Formula	Space group	Functional	Remark	Lowest optical phonon at the zone centre (negative if imaginary) [cm⁻¹]
Ni4GdAs2	P4_2/mnm, No. 136	GGA-PBEsol	-	94.90
SnTiScN	P6_3mc, No. 186	MACE-MPA-0 (machine-learned potential)	-	61.87
Fe5Si	P-3m1, No. 164	GGA-PBEsol	-	201.1
CaTi2Ga4	I4/mmm	GGA-PBEsol	-	113.0
CuSbSe	Pmn2_1, No. 31	GGA-PBEsol	-	54.38
Au5Hf3	P4/mmm, No. 123	GGA-PBEsol	-	39.05
Bi2SnZr6	P-62m, No. 189	MACE-MPA-0 (machine-learned potential)	-	60.89
ordered Mg0.25Cd0.25Hg0.5Te	R3m, No. 160	PET-OMat-S+D3(BJ) (machine-learned potential)	-	17.61
Ta3Sc2C4	C2/m, No. 12	MACE-MPA-0 (machine-learned potential)	-	111.9
ordered In0.5Ga0.5Se0.5Te0.5	P6_3mc, No. 186	rVV10	-	16.22
ordered W0.5Mo0.5SeTe	Cm, No. 8	rVV10	-	78.42
Bi2Sc2La2P	I4/mmm, No. 139	PET-MAD-S 1.6 (machine-learned potential)	-	49.50
IrBaO5	P-1, No. 2	GGA-PBEsol	-	59.89
CuTlF3	I4/mcm, No. 140	SevenNet-l3i5 (machine-learned potential)	-	43.34
ordered LaP0.8Sb0.2	C2/m, No. 12	PET-OMAD-S (machine-learned potential)	-	59.44
GaAgMgBa	R3m, No. 160	PET-OMat-S (machine-learned potential)	-	56.05
Ga2AgPtSr	P4/nmm, No. 129	GGA-PBEsol	-	51.47
Au6CuSn12	R-3	SevenNet-l3i5 (machine-learned potential)	-	26.34
Cu2AgCa2	C2/c, No. 15	MACE-MPA-0 (machine-learned potential)	-	69.09
NbTlOF4	C2, No. 5	SevenNet-0 (machine-learned potential)	-	16.74
Zr2YCa3N6	C2/m, No. 12	PET-MAD-S 1.6 (machine-learned potential)	-	146.8
PdTiZr	P4/nmm, No. 129	EAM (force field)	doubtful: it relaxed to a cell whose proportions differ from the given one's by over 8%	87.73
Ni2PtB	Cmcm, No. 63	PET-OMat-S (machine-learned potential)	-	79.08
Sc3AsTe2	C2/c, No. 15	GGA-PBEsol	-	63.58
Ru2LaGeN	Cmcm, No. 63	GGA-PBEsol	-	107.5
ZrTi6Ge4	R-3m	GGA-PBEsol	-	87.60
Ta2WGe6	C222	MACE-MPA-0 (machine-learned potential)	-	87.86
In5NP2Sb2	R3m, No. 160	PET-OMat-S (machine-learned potential)	-	26.30
Sc2N	I41/amd	PET-OMAD-S (machine-learned potential)	-	173.3
FrPbCO3F	P-6m2	PET-MAD-S 1.6 (machine-learned potential)	-	-127.0
Sn2BaO3	C2/c, No. 15	MACE-MPA-0 (machine-learned potential)	-	22.70
Co2CaSiP	I4mm, No. 107	MACE-MPA-0 (machine-learned potential)	-	171.2